Task: estimate the PBE+D3(BJ) result for ScVCl₈ (P2).
Answer: calculated band gap 0.56 eV

Task: estimate the DFT-PBE result for HfPdSi (Pnma) (at 5 GPa) (remark: without LO-TO splitting).
Answer: highest zone-center phonon 366 cm⁻¹

Q: What does GFN1-xTB (tight binding) give for an isolated sheet of carbon (-2.4% biaxial strain in its plane) (remark: without LO-TO splitting)?
A: The highest zone-center phonon is 1662 cm⁻¹.

Q: What does DFT (r2SCAN) give for Fe₂BSb (P2₁) (+2.25% biaxial strain in the (001) plane)?
A: The density of states within about 0.2 eV of the Fermi level is 0.453 states/eV per atom, the spin polarisation near the Fermi level is -41.42 % and the largest spin moment on one atom is 2.659 μB.